DFT results

Compound & Space group & System & Theory & Remark & Energy of formation [eV per atom] & experiment \\
\hline
Ti4CO2N & P4/mmm & 2 + 2 superlattice & LAK & doubtful: it includes the strain energy of another functional's geometry & -1.96 & - \\
cadmium metatitanate & R3c, no. 161 & - & BEEF-vdW & - & -2.29 & CdTiO3 (phase not stated): formation enthalpy -1231 kJ/mol, or -2.5513 eV/atom (298 K) \\